Calculated properties

monoclinic BeRb2O2 (C2/m) was studied in DFT-r2SCAN, where its enthalpy of formation equals -1.95 eV atom⁻¹.